AuBaS6 (#2) by r²SCAN+rVV10 => root-mean-square displacement of sulfur atoms along a at 298 K 0.127 Å, square root of the b-axis mean-square displacement of S at 298 K 0.132 Å, root-mean-square displacement of sulfur along the c axis at 298 K 0.145 Å
CaO9P2V2 (#62) by r²SCAN+U => root-mean-square displacement of calcium atoms along a at 298 K 0.085 Å, square root of the b-axis mean-square displacement of Ca at 298 K 0.079 Å, root-mean-square displacement of calcium along the c axis at 298 K 0.122 Å, root-mean-square displacement of vanadium atoms along a at 298 K 0.064 Å, square root of the b-axis mean-square displacement of V at 298 K 0.062 Å, root-mean-square displacement of vanadium along the c axis at 298 K 0.073 Å